r2SCAN gives Be on Ga's site next to S on N's site in wurtzite GaN in P63mc (charge 0, atom: Be with 3 N at 1.75 to 1.76 Å and 1 S at 2.14 Å, part of the defect) a net Bader charge on Be in the ground state of 1.70 e.
r2SCAN gives Be diffusion by exchange with a vacancy in zirconium disilicide in Cmcm (substitutional on the Si site, bound to V_Si, lattice parameters c < a < b) a beryllium Bader net charge in the minimum-energy state of 0.75 e, a local magnetic moment on Be in the most stable configuration of 0 Bohr magnetons, a defect relaxation volume in the ground state of -8.6 Å³, a closest Be-Si contact in the lowest-energy structure of 2.20 angstrom and a closest Be-Zr contact in the lowest-energy structure of 2.74 angstrom.